Computed values

Sn3Ge2Si (P3m1), N substituting for Si, 1 in 4 / DFT-PBE / energy of substitution: 1.54 eV
trigonal Cd4Mg2S3Se3 (P-3m1, #164), point defect As_S (next to 6 Mg), 1 in 9 / vdW-DF-C09 (remark: doubtful: it includes the strain energy of another functional's geometry) / energy of substitution: 3.20 eV
hexagonal ordered In0.5Ga0.5Se (P-6m2, #187), point defect Zn_In, 1 in 8 / PBE+D3(BJ) / energy of substitution: 0.55 eV
orthorhombic ordered Sn0.75Ge0.25O2 (Immm, #71), point defect Ta_Sn (site 2 of 2), 1 in 6 / DFT (LDA) / energy of substitution: -4.06 eV
hexagonal TaMoS2Se2 (P-6m2, #187), point defect W_Mo, 1 in 4 / PBE+D3(BJ) / energy of substitution: 0.16 eV
CuPt-ordered Ga0.5Al0.5As, point defect Ge_Ga, 1 in 7 / DFT (LDA) (remark: doubtful: it includes the strain energy of another functional's geometry) / energy of substitution: 1.46 eV
tetragonal ScSi2TaO8 (I-4m2, #119), point defect In_Si (site 1 of 2), 1 in 6 / MACE-MPA-0+D3(BJ) (machine-learned potential) / energy of substitution: 7.15 eV
Ga3AsSb2 (Pm), Ti substituting for Ga (site 3 of 6), 1 in 12 / DFT-PBEsol (remark: doubtful) / energy of substitution: 1.22 eV
trigonal Mg2HgS2Se (P3m1, #156), point defect Br_Se, 1 in 4 / RPBE (remark: doubtful: it includes the strain energy of another functional's geometry) / energy of substitution: 0.46 eV
cubic SrTiO3 (Pm-3m), Bi substituting for Sr, 1 in 8 / DFT-PBEsol / energy of substitution: 5.66 eV
tetragonal NbAs (I4_1md, #109), point defect Mo_Nb, 1 in 18 / PET-OMat-S (machine-learned potential) / energy of substitution: 1.00 eV
monoclinic ordered In0.75Ga0.25N (Cm, #8), point defect Ge_Ga, under +1.2% of biaxial strain in the (001) plane ({10-11} on the underlying hexagonal axes), 1 in 4 / PET-MAD-S 1.6+D3(BJ) (machine-learned potential) / energy of substitution: 0.56 eV
monoclinic Y2ScInN4 (P2/m, #10), point defect Hf_Y (site 1 of 2), 1 in 8 / MACE-MPA-0 (machine-learned potential) / energy of substitution: -0.24 eV
Ca5Si3 (Fmmm), Sn substituting for Si (8-fold site), 1 in 12 / PET-OMat-S (machine-learned potential) / energy of substitution: -0.83 eV
monoclinic HfSiO4 (P2_1, #4), point defect Al_Si (site 1 of 2), 1 in 4 / DFT (r2SCAN) (remark: doubtful: it includes the strain energy of another functional's geometry) / energy of substitution: 2.71 eV
trigonal ordered Sn0.25Si0.75 (P-3m1, #164), point defect Ge_Si (next to 4 Si), 1 in 24 / DFT-PBE (remark: doubtful: it includes the strain energy of another functional's geometry) / energy of substitution: -0.06 eV